La3Tl in Pm-3m, -2.4% biaxial strain in the (001) plane by DFT (r2SCAN) → density 8.104 g/cm^3, average nearest-neighbor distance 3.498 angstrom, minimum first-shell coordination distance d_min of Tl 3.498 angstrom, largest Tl–ligand distance in the first coordination shell 3.588 angstrom, (001) out-of-plane strain 2.579 %
Bi₂TeSe in P3m1, trigonal by rVV10 → density 7.715 g/cm^3, average nearest-neighbor distance 3.083 angstrom, lattice parameter a 4.410 angstrom, cell length c 23.94 angstrom, mean distance between the Bi site and its first-shell neighbors 3.105 angstrom
In₂BAs₃ in P3m1, trigonal by DFT (PBE) → density 5.300 g/cm^3, average nearest-neighbor distance 2.388 angstrom, lattice parameter a 4.068 angstrom, cell length c 10.17 angstrom, mean bond length between the B site and its 4 nearest neighbours 2.337 angstrom
YSc2Ga2N5 in R3m by DFT (PBEsol) → density 5.822 g/cm^3, average nearest-neighbor distance 2.208 angstrom, lattice parameter a 3.183 angstrom, cell length c 37.86 angstrom, mean bond length between the Ga site and its 6 nearest neighbours 2.180 angstrom
AgBiO₂ in P2₁/m, monoclinic by DFT (LDA) → density 8.656 g/cm^3, average nearest-neighbor distance 2.056 angstrom, lattice parameter a 6.438 angstrom, b 3.523 angstrom, cell length c 6.563 angstrom, lattice angle β of the conventional cell 116.0 degrees
La₂AlRuO₆ in R-3, rhombohedral by DFT (PBE) → density 7.000 g/cm^3, average nearest-neighbor distance 2.031 angstrom, lattice parameter a 5.593 angstrom, cell length c 13.19 angstrom, mean bond length between the La site and its 6 nearest neighbours 2.571 angstrom
InGaAl2N4 in P-42m by DFT (PBEsol) → density 5.170 g/cm^3, average nearest-neighbor distance 1.945 angstrom, lattice parameter a 4.562 angstrom, cell length c 4.546 angstrom, mean bond length between the In site and its 4 nearest neighbours 2.113 angstrom
rock-salt YbSe in Fm-3m, +1% biaxial strain in the (001) plane by DFT (PBEsol) → density 8.451 g/cm^3, (001) out-of-plane strain -0.203 %
CsKNO₈Cl in I-4m2, tetragonal by DFT (PBE) → density 2.754 g/cm^3, average nearest-neighbor distance 1.704 angstrom, lattice parameter a 5.420 angstrom, cell length c 14.35 angstrom, mean bond length between the Cl site and its 4 nearest neighbours 1.462 angstrom
rock-salt MoN by DFT (PBEsol) → density 9.222 g/cm^3, average nearest-neighbor distance 2.147 angstrom, lattice parameter a 4.294 angstrom, minimum nearest-neighbour distance for Mo 2.147 angstrom; vs experiment: MoN (B1 (rock-salt), Fm-3m): a = 4.22 Å (sputtered film, x = 1.0 in MoNx, X-ray diffraction); MoN (hexagonal): density = 9.18 g/cm³ (theoretical (full) density)
ZrSiO₄ in P-4m2, tetragonal by DFT (PBEsol) → density 5.067 g/cm^3, average nearest-neighbor distance 1.887 angstrom, lattice parameter a 3.324 angstrom, cell length c 5.437 angstrom, mean bond length between the Si site and its 4 nearest neighbours 1.822 angstrom; vs experiment: ZrSiO4 (zircon, I41/amd): density = 4.69 g/cm³ (298 K)
NiSi in Fm-3m by DFT (PBEsol) → density 5.610 g/cm^3, average nearest-neighbor distance 2.342 angstrom, lattice parameter a 4.684 angstrom, minimum nearest-neighbour distance for Ni 2.342 angstrom; vs experiment: NiSi (orthorhombic, Pnma): density = 5.97 g/cm³ (calculated from X-ray lattice constants)